DFT results

formula & symmetry & functional & result \\
\hline
Y-Mg-Rh compound YMg$_3$Rh$_4$ & P4/mmm, tetragonal & DFT-r2SCAN & unscreened plasma energy of free electrons 5.66 eV; lowest plasmon 13.11 eV; plasmonic quality −ε1/ε2 at 633 nm 0.22; sunlight absorbed by an opaque piece 37 %; daylight through a 10 nm film 29 %; width of hyperbolic range 0.00 eV \\
double perovskite Cs$_2$NaScF$_6$ & - & DFT-r2SCAN & elastic constant (C11) 63.7 GPa; elastic constant (C12) 29.6 GPa; elastic constant (C44) 25.4 GPa \\